{"formula": "gaseous [AlF3]2", "case": "name: aluminium trifluoride dimer", "xc": "PBE0-D3(BJ)//ωB97X-D3(BJ)", "remark": "not checked against measurements", "vertical electron affinity EA_v [eV]": 0.23, "adiabatic electron affinity including structural rearrangement of the anion [eV]": 1.33, "anion vertical detachment energy (after anion rearrangement) [eV]": 4.16}
{"formula": "gaseous TaI4", "case": "name: tantalum tetraiodide", "xc": "PBE0-D3(BJ)//ωB97X-D3(BJ)", "remark": "not checked against measurements; probably a little low, as the bonds to iodine come out too short", "vertical electron affinity EA_v [eV]": 2.13, "negative-ion vertical detachment energy [eV]": 2.48}
{"formula": "gaseous WI", "case": "name: tungsten monoiodide", "xc": "CCSD(T)//ωB97X-D3(BJ)", "remark": "not checked against measurements; includes a large, rough spin-orbit shift; probably a little low, as the bonds to iodine come out too short", "vertical electron affinity EA_v [eV]": 1.67}
{"formula": "gaseous CuFCl", "case": "name: chlorofluorocopper", "xc": "ωB97M-V//ωB97X-D3(BJ)", "remark": "not checked against measurements", "vertical electron affinity EA_v [eV]": 3.76, "adiabatic electron affinity (AEA) [eV]": 3.82, "negative-ion vertical detachment energy [eV]": 3.96}
{"formula": "gaseous VCl3(NHMe)", "case": "name: trichloro(methylamido)vanadium", "xc": "B2GP-PLYP-D3(BJ)//ωB97X-D3(BJ)", "remark": "not checked against measurements; spin-contaminated", "vertical electron affinity EA_v [eV]": 2.78, "adiabatic electron affinity (AEA) [eV]": 3.35}
{"formula": "gaseous AsH2I", "case": "name: iodoarsine", "xc": "B2GP-PLYP-D3(BJ)//ωB97X-D3(BJ)", "remark": "not checked against measurements; probably a little low, as the bonds to iodine come out too short", "vertical electron affinity EA_v [eV]": 0.20, "negative-ion vertical detachment energy [eV]": 2.16}
{"formula": "gaseous SiOClBr", "case": "name: bromochlorooxosilicon", "xc": "ωB97M-V//ωB97X-D3(BJ)", "remark": "not checked against measurements", "vertical electron affinity EA_v [eV]": 0.44, "adiabatic electron affinity (AEA) [eV]": 1.85, "negative-ion vertical detachment energy [eV]": 3.09}
{"formula": "gaseous WI5", "case": "name: tungsten pentaiodide", "xc": "B2GP-PLYP-D3(BJ)//ωB97X-D3(BJ)", "remark": "not checked against measurements; probably a little low, as the bonds to iodine come out too short", "vertical electron affinity EA_v [eV]": 2.80, "negative-ion vertical detachment energy [eV]": 3.17}
{"formula": "gaseous NbI", "case": "name: niobium monoiodide", "xc": "PBE0-D3(BJ)//ωB97X-D3(BJ)", "remark": "not checked against measurements; probably a little low, as the bonds to iodine come out too short", "vertical electron affinity EA_v [eV]": 1.20}
{"formula": "gaseous Sc(OH)", "case": "name: hydroxoscandium", "xc": "ωB97M-V//ωB97X-D3(BJ)", "remark": "not checked against measurements; spin-contaminated", "vertical electron affinity EA_v [eV]": 0.31, "adiabatic electron affinity (AEA) [eV]": 0.48, "negative-ion vertical detachment energy [eV]": 0.60}
{"formula": "gaseous VO(OMe)2", "case": "name: dimethoxooxovanadium", "xc": "CCSD(T)//ωB97X-D3(BJ)", "remark": "not checked against measurements; spin-contaminated", "vertical electron affinity EA_v [eV]": 0.60}
{"formula": "gaseous SiOI2", "case": "name: diiodooxosilicon", "xc": "CCSD(T)//ωB97X-D3(BJ)", "remark": "not checked against measurements", "vertical electron affinity EA_v [eV]": 0.77, "adiabatic electron affinity (AEA) [eV]": 2.15, "negative-ion vertical detachment energy [eV]": 2.99}
{"formula": "gaseous SiHF", "case": "name: fluorosilylene", "xc": "ωB97M-V//ωB97X-D3(BJ)", "remark": "not checked against measurements", "vertical electron affinity EA_v [eV]": 0.52, "negative-ion vertical detachment energy [eV]": 0.68}
{"formula": "gaseous InMeI2", "case": "name: diiodo(methyl)indium", "xc": "B2GP-PLYP-D3(BJ)//ωB97X-D3(BJ)", "remark": "not checked against measurements; probably a little low, as the bonds to iodine come out too short", "vertical electron affinity EA_v [eV]": 0.31, "negative-ion vertical detachment energy [eV]": 2.49}
{"formula": "gaseous Ru(CO)(PMe3)", "case": "name: carbonyl(trimethylphosphine)ruthenium", "xc": "B2GP-PLYP-D3(BJ)//ωB97X-D3(BJ)", "remark": "not checked against measurements; a ground state's spin is unsure; spin-contaminated", "vertical electron affinity EA_v [eV]": 0.30}
{"formula": "gaseous TiCl2(NH3)", "case": "name: amminedichlorotitanium", "xc": "ωB97M-V//ωB97X-D3(BJ)", "remark": "not checked against measurements; spin-contaminated", "vertical electron affinity EA_v [eV]": 0.32}
{"formula": "gaseous YI3", "case": "name: yttrium triiodide", "xc": "r2SCAN-D4//ωB97X-D3(BJ)", "remark": "not checked against measurements; probably a little low, as the bonds to iodine come out too short", "vertical electron affinity EA_v [eV]": 1.72, "negative-ion vertical detachment energy [eV]": 1.91}
{"formula": "gaseous NiCp", "case": "name: (cyclopentadienyl)nickel", "xc": "B2GP-PLYP-D3(BJ)//ωB97X-D3(BJ)", "remark": "not checked against measurements", "vertical electron affinity EA_v [eV]": 0.64}
{"formula": "gaseous PdF3", "case": "name: palladium trifluoride", "xc": "B2GP-PLYP-D3(BJ)//ωB97X-D3(BJ)", "remark": "not checked against measurements", "vertical electron affinity EA_v [eV]": 4.30, "adiabatic electron affinity (AEA) [eV]": 4.69}
{"formula": "gaseous TaI", "case": "name: tantalum monoiodide", "xc": "ωB97M-V//ωB97X-D3(BJ)", "remark": "not checked against measurements; includes a large, rough spin-orbit shift; a ground state's spin is unsure; not a one-electron transition, so may not be a spectrum's first strong band; probably a little low, as the bonds to iodine come out too short", "vertical electron affinity EA_v [eV]": 1.79}
{"formula": "gaseous SnH2I", "case": "name: dihydridoiodotin", "xc": "PBE0-D3(BJ)//ωB97X-D3(BJ)", "remark": "not checked against measurements; probably a little low, as the bonds to iodine come out too short", "vertical electron affinity EA_v [eV]": 1.87, "negative-ion vertical detachment energy [eV]": 2.96}
{"formula": "gaseous RhI(CO)2", "case": "name: dicarbonyliodorhodium", "xc": "B2GP-PLYP-D3(BJ)//ωB97X-D3(BJ)", "remark": "not checked against measurements; probably a little low, as the bonds to iodine come out too short", "vertical electron affinity EA_v [eV]": 2.04, "negative-ion vertical detachment energy [eV]": 3.00}
{"formula": "gaseous AsOI2", "case": "name: diiodooxoarsenic", "xc": "ωB97M-V//ωB97X-D3(BJ)", "remark": "not checked against measurements; probably a little low, as the bonds to iodine come out too short", "vertical electron affinity EA_v [eV]": 3.55, "negative-ion vertical detachment energy [eV]": 4.24}
{"formula": "gaseous SnI3", "case": "name: tin triiodide", "xc": "CCSD(T)//ωB97X-D3(BJ)", "remark": "not checked against measurements; probably a little low, as the bonds to iodine come out too short", "vertical electron affinity EA_v [eV]": 3.15, "negative-ion vertical detachment energy [eV]": 4.06}